{"compound": "gaseous GaH2(NEtMe)", "system": "name: (ethylmethylamido)dihydridogallium", "method": "binary-encounter-Bethe (BEB) theory on G0W0 levels//ωB97X-D3(BJ)", "remark": "this method missed its lab check", "maximum total EI cross section [Å²]": 15.4}
{"compound": "gaseous WH4", "system": "name: tungsten tetrahydride", "method": "binary-encounter-Bethe (BEB) theory on G0W0 levels//ωB97X-D3(BJ)", "remark": "not checked against measurements", "maximum total EI cross section [Å²]": 7.99, "electron energy at the ionization cross section maximum [eV]": 62}
{"compound": "gaseous LaMe3", "system": "name: trimethyllanthanum", "method": "binary-encounter-Bethe (BEB) theory on G0W0 levels//ωB97X-D3(BJ)", "remark": "not checked against measurements", "maximum total EI cross section [Å²]": 18.2, "electron energy at the ionization cross section maximum [eV]": 63}
{"compound": "gaseous Se(SH)2", "system": "name: bis(sulfanyl)selenium", "method": "binary-encounter-Bethe (BEB) theory on G0W0 levels//ωB97X-D3(BJ)", "remark": "this method missed its lab check", "maximum total EI cross section [Å²]": 13.1}
{"compound": "gaseous AlH3(NH3)", "system": "name: amminetrihydridoaluminium", "method": "binary-encounter-Bethe (BEB) theory on Hartree-Fock orbitals with an ωB97M-V threshold", "remark": "this method missed its lab check", "maximum total EI cross section [Å²]": 7.76}
{"compound": "gaseous GeMe2Cl", "system": "name: chlorodimethylgermanium", "method": "binary-encounter-Bethe (BEB) theory on Hartree-Fock orbitals with an ωB97M-V threshold", "remark": "this method missed its lab check", "maximum total EI cross section [Å²]": 12.5}
{"compound": "gaseous GeH2(OMe)", "system": "name: dihydrido(methoxo)germanium", "method": "binary-encounter-Bethe (BEB) theory on G0W0 levels//ωB97X-D3(BJ)", "remark": "this method missed its lab check", "maximum total EI cross section [Å²]": 9.20}
{"compound": "gaseous SnMe3(OMe)", "system": "name: methoxotrimethyltin", "method": "binary-encounter-Bethe (BEB) theory on Hartree-Fock orbitals with an ωB97M-V threshold", "remark": "this method missed its lab check", "maximum total EI cross section [Å²]": 16.9}
{"compound": "gaseous SiPhF3", "system": "name: trifluoro(phenyl)silane", "method": "binary-encounter-Bethe (BEB) theory on Hartree-Fock orbitals with an ωB97M-V threshold", "remark": "this method missed its lab check", "maximum total EI cross section [Å²]": 16.1}
{"compound": "gaseous Ti(SiMe3)Cl3", "system": "name: trichloro(trimethylsilyl)titanium", "method": "binary-encounter-Bethe (BEB) theory on G0W0 levels//ωB97X-D3(BJ)", "remark": "not checked against measurements", "maximum total EI cross section [Å²]": 27.0, "electron energy at the ionization cross section maximum [eV]": 69}
{"compound": "gaseous CF3OH", "system": "name: trifluoromethanol", "method": "binary-encounter-Bethe (BEB) theory on G0W0 levels//ωB97X-D3(BJ)", "remark": "this method missed its lab check", "maximum total EI cross section [Å²]": 6.75}
{"compound": "gaseous MoO2(NMe2)", "system": "name: (dimethylamido)dioxomolybdenum", "method": "binary-encounter-Bethe (BEB) theory on G0W0 levels//ωB97X-D3(BJ)", "remark": "not checked against measurements", "maximum total EI cross section [Å²]": 16.1, "electron energy at the ionization cross section maximum [eV]": 82}
{"compound": "gaseous C6H5Cl", "system": "name: chlorobenzene", "method": "binary-encounter-Bethe (BEB) theory on G0W0 levels//ωB97X-D3(BJ)", "remark": "this method missed its lab check", "maximum total EI cross section [Å²]": 17.0}
{"compound": "gaseous GeH3(NHtBu)", "system": "name: (tert-butylamino)germane", "method": "binary-encounter-Bethe (BEB) theory on G0W0 levels//ωB97X-D3(BJ)", "remark": "this method missed its lab check", "maximum total EI cross section [Å²]": 18.9}
{"compound": "gaseous CoCp(N2)", "system": "name: (cyclopentadienyl)(dinitrogen)cobalt", "method": "binary-encounter-Bethe (BEB) theory on G0W0 levels//ωB97X-D3(BJ)", "remark": "not checked against measurements", "maximum total EI cross section [Å²]": 19.4, "electron energy at the ionization cross section maximum [eV]": 84}
{"compound": "gaseous HMe-amd", "system": "name: N,N'-dimethylacetamidine", "method": "binary-encounter-Bethe (BEB) theory on G0W0 levels//ωB97X-D3(BJ)", "remark": "this method missed its lab check", "maximum total EI cross section [Å²]": 16.2}